{"formula": "(110) HfAgCuIn surface", "sg": "F-43m", "case": "d_slab = 9.2 Å", "xc": "optB88-vdW", "remark": "doubtful", "density of states within about 0.2 eV of the Fermi energy [states/eV per atom]": 0.560}
{"formula": "Mg4GaSn", "case": "(101) thin film, ~11 Å slab cut parallel to {111} of the cubic parent structure, with Li occupying the outermost Mg sites", "xc": "MS1", "remark": "doubtful", "density of states within about 0.2 eV of the Fermi energy [states/eV per atom]": 0.487}
{"formula": "(001) YRu4P2 surface", "sg": "P42/mnm", "case": "d_slab = 9.4 Å", "xc": "DFT (r2SCAN)", "density of states within about 0.2 eV of the Fermi energy [states/eV per atom]": 0.978}
{"formula": "(11-20) Pt3Pd2Zn4 surface", "sg": "P-3m1", "case": "d_slab = 4.3 Å", "xc": "DFT (r2SCAN)", "density of states within about 0.2 eV of the Fermi energy [states/eV per atom]": 0.386}
{"formula": "IrSi (iridium monosilicide)", "sg": "P21/c", "case": "(010) surface plane, d_slab = 20.5 Å", "xc": "HISS", "density of states within about 0.2 eV of the Fermi energy [states/eV per atom]": 0.116}
{"formula": "Y4SiAs2Se", "sg": "I-4m2", "xc": "SOGGA", "density of states within about 0.2 eV of the Fermi energy [states/eV per atom]": 0.170}
{"formula": "Nb2Rh", "sg": "I4/mcm", "case": "(100) surface, 6.2 Å film", "xc": "hybrid DFT (HSE06)", "density of states within about 0.2 eV of the Fermi energy [states/eV per atom]": 0.875}
{"formula": "CaPtGe", "sg": "P-62m", "case": "(10-10) surface, 18.2 Å film", "xc": "DFT-PBEsol", "density of states within about 0.2 eV of the Fermi energy [states/eV per atom]": 0.442}
{"formula": "(100) BaCuBiAs surface", "sg": "P4/nmm", "case": "d_slab = 10.9 Å", "xc": "vdW-DF2", "density of states within about 0.2 eV of the Fermi energy [states/eV per atom]": 0.757}
{"formula": "(10-10) Ta3V3Rh2 surface", "sg": "R32", "case": "d_slab = 10.0 Å", "xc": "rMS-RPBEl", "density of states within about 0.2 eV of the Fermi energy [states/eV per atom]": 1.103}
{"formula": "(010) SrCa2In2Ge surface", "sg": "Cmcm", "case": "d_slab = 11.7 Å", "xc": "HISS", "density of states within about 0.2 eV of the Fermi energy [states/eV per atom]": 0.293}
{"formula": "Ba5AuAg4", "sg": "P4/mmm", "xc": "mBEEF", "density of states within about 0.2 eV of the Fermi energy [states/eV per atom]": 0.863}
{"formula": "(110) Pd3NiCu2 surface", "sg": "P4/mmm", "case": "d_slab = 6.2 Å", "xc": "DFT (r2SCAN)", "density of states within about 0.2 eV of the Fermi energy [states/eV per atom]": 0.580, "spin polarisation of the electronic states near the Fermi level [%]": -49.27, "maximum site-projected spin moment [Bohr magnetons]": 1.183}
{"formula": "(10-10) Ir5Co surface", "sg": "P-62m", "case": "d_slab = 4.0 Å", "xc": "PBEsol+SOC", "remark": "not the ground state", "density of states within about 0.2 eV of the Fermi energy [states/eV per atom]": 1.480, "maximum site-projected spin moment [Bohr magnetons]": 1.645, "maximum on-site orbital magnetic moment (absolute value) [Bohr magnetons]": 0.037}
{"formula": "(100) LaMn2GeSi surface", "sg": "I4mm", "case": "d_slab = 4.0 Å", "xc": "hybrid DFT (HSE06)", "density of states within about 0.2 eV of the Fermi energy [states/eV per atom]": 0.421, "spin polarisation of the electronic states near the Fermi level [%]": -21.47, "maximum site-projected spin moment [Bohr magnetons]": 4.095}
{"formula": "(110) HgSb2 surface", "sg": "I41/amd", "case": "d_slab = 10.3 Å", "xc": "r2SCAN+SOC", "remark": "doubtful", "density of states within about 0.2 eV of the Fermi energy [states/eV per atom]": 0.398}